First-principles data

- Zr2NiZnAl2 in C2/m, (010) surface, 3.8 Å film: PET-OMat-S (machine-learned potential) surface energy γ 1.63 J m⁻²
- InGaO3 in R3c, Sn substituting for In, 1 in 8: LAK computed maximum gap around the Fermi energy 2.458 eV, computed energy of the lowest unoccupied state relative to the highest occupied state 0.000 eV; vs lab value: undoped InGaO3 (β-Ga2O3 type, C2/m): band gap 3.3 eV (approximate)